At the PBE0-D3(BJ)/SMD//B3LYP-D4 with no outer waters and a literature proton hydration energy level, the aqueous equilibrium [Ru(C2H7NO)(H2O)4]³⁺ ⇌ [Ru(C2H6NO)(H2O)4]²⁺ + H⁺ (ligand, in any protonation state: ethanolamine) (remark: the same calculation in ωB97M-V/SMD missed its lab check; the method's mean absolute error on like measurements is 4.1 log units) shows an acidity constant pK_a at 25 °C of -5.2.

At the ωB97M-V/SMD//B3LYP-D4 with 12 explicit outer waters plus a DLPNO-CCSD(T) correction found without them level, the reaction [In(C2O4)(H2O)4]⁺(aq) ⇌ [In(C2O4)(OH)(H2O)3](aq) + H⁺(aq) (ligand, in any protonation state: oxalate) (remark: the same calculation in ωB97M-V/SMD missed its lab check; the method's mean absolute error on like measurements is 1.9 log units; a structure keeps a stray imaginary mode) shows an acidity constant pK_a at 25 °C of 4.6.

According to r2SCAN-D4/SMD//B3LYP-D4 with no outer waters and a literature proton hydration energy, the proton dissociation step [Au(H2O)4]^3+ <=> [Au(OH)(H2O)3]^2+ + H^+ in water (remark: the same calculation in ωB97M-V/SMD missed its lab check; the method's mean absolute error on like measurements is 4.0 log units) has an acidity constant pK_a at 25 °C of -19.2.

At the PBE0-D3(BJ)/SMD//B3LYP-D4 with no outer waters and a literature proton hydration energy level, the proton dissociation step [Al(H2O)6]^3+ <=> [Al(OH)(H2O)5]^2+ + H^+ in water (remark: the same calculation in ωB97M-V/SMD missed its lab check; the method's mean absolute error on like measurements is 4.1 log units) shows an acidity constant pK_a at 25 °C of -0.2.

At the LC-ωPBE-D3(BJ)/SMD//B3LYP-D4 with no outer waters and a literature proton hydration energy level, the aqueous equilibrium [Fe(NH3)(H2O)5]³⁺ ⇌ [Fe(NH3)(OH)(H2O)4]²⁺ + H⁺ (remark: the same calculation in ωB97M-V/SMD missed its lab check; the method's mean absolute error on like measurements is 4.1 log units) shows an acidity constant pK_a at 25 °C of -5.1.

At the ωB97M-V/SMD//B3LYP-D4 with no outer waters and a literature proton hydration energy level, [CdCl2(H2O)4] = [CdCl2(OH)(H2O)2]⁻ + H2O + H⁺ in water (remark: this method missed its lab check; the method's mean absolute error on like measurements is 4.1 log units) shows an acidity constant pK_a at 25 °C of 9.7 and a standard reaction free energy ΔG° at 25 °C of 55.2 kJ/mol.

According to ωB97M-V/SMD//B3LYP-D4 with 12 explicit outer waters plus a DLPNO-CCSD(T) correction found without them, the reaction [SnCl(H2O)3]⁺(aq) ⇌ [SnCl(OH)(H2O)2](aq) + H⁺(aq) (remark: the same calculation in ωB97M-V/SMD missed its lab check; the method's mean absolute error on like measurements is 1.9 log units) has an acidity constant pK_a at 25 °C of 2.3.

At the ωB97M-V/SMD//B3LYP-D4 with no outer waters and a literature proton hydration energy level, the dissociation of C8H5O4⁻ into H⁺ and C8H4O4²⁻ in water (ligand, in any protonation state: phthalate) (remark: this method missed its lab check; the method's mean absolute error on like measurements is 3.0 log units) shows an acidity constant pK_a at 25 °C of 5.4 and a standard reaction free energy ΔG° at 25 °C of 30.9 kJ/mol.

At the ωB97M-V/C-PCM//B3LYP-D4 with no outer waters and a literature proton hydration energy level, the aqueous equilibrium [Zr(OH)3(H2O)3]⁺ ⇌ [Zr(OH)4(H2O)2] + H⁺ (remark: the same calculation in ωB97M-V/SMD missed its lab check) shows an acidity constant pK_a at 25 °C of 0.2.

According to PBE0-D3(BJ)/SMD//B3LYP-D4 with 12 explicit outer waters, the proton dissociation step [In(NH2OH)(H2O)5]^3+ <=> [In(NH2OH)(OH)(H2O)4]^2+ + H^+ in water (ligand, in any protonation state: hydroxylamine) (remark: the same calculation in ωB97M-V/SMD missed its lab check; the method's mean absolute error on like measurements is 2.2 log units) has an acidity constant pK_a at 25 °C of 1.6.

According to ωB97M-V/SMD//B3LYP-D4 with 12 explicit outer waters plus a DLPNO-CCSD(T) correction found without them, [NbOF4(H2O)]⁻ = [NbOF4(OH)]²⁻ + H⁺ (aqueous) (remark: the same calculation in ωB97M-V/SMD missed its lab check; the method's mean absolute error on like measurements is 1.9 log units) has an acidity constant pK_a at 25 °C of 7.7.

At the PBE0-D3(BJ)/SMD//B3LYP-D4 with no outer waters and a literature proton hydration energy level, the acid ionization [Ru(OH)4(H2O)2](aq) ⇌ H⁺(aq) + [Ru(OH)5(H2O)]⁻(aq) (remark: the same calculation in ωB97M-V/SMD missed its lab check; the method's mean absolute error on like measurements is 4.1 log units) shows an acidity constant pK_a at 25 °C of 9.2.